Within DFT (PBEsol), HfZrGe2O8 (#44) is found to have a calculated band gap of 1.98 eV.
Within r2SCAN meta-GGA, ordered La2Br2.5Cl0.5(010) surface (#12) (film 8.0 angstroms in thickness) is found to have a calculated band gap of 0.00 eV.
MgCdHg3S5 (#160) was studied in r2SCAN+D3(BJ), where its calculated band gap equals 0.56 eV.
CoPt5(010) surface (#65) (film 17.4 angstroms in thickness) was studied in HSE06 hybrid DFT, where its calculated band gap equals 0.00 eV.
A (001) surface slab of Hf2CoNi6 (thickness: approx. 12 Å, indexing: ordered cell, substitution: Pd for outermost Ni) was studied in HSE06 hybrid DFT, where its calculated band gap equals 0.00 eV.
Within HSE06 hybrid DFT, Zr2AgIn (#123) is found to have a calculated band gap of 0.00 eV.
VMn3Te8 (R-3m) was studied in rVV10, where its calculated band gap equals 0.00 eV.
Within r2SCAN+SOC, AgIn(10-10) surface (#191) (film 18.1 angstroms in thickness) is found to have a calculated band gap of 0.00 eV.
Ti2MnRh2AuAlGa (#24) was studied in HSE06 hybrid DFT, where its calculated band gap equals 0.00 eV.
Within HSEsol, Cu2NiO3(010) surface (#59) (film 4.7 angstroms in thickness) (remark: not the ground state) is found to have a calculated band gap of 0.00 eV.
wurtzite CuH was studied in HSE06 hybrid DFT, where its calculated band gap equals 1.57 eV.
Within HSE06 hybrid DFT, In5GaN2As4 (#8) is found to have a calculated band gap of 0.00 eV.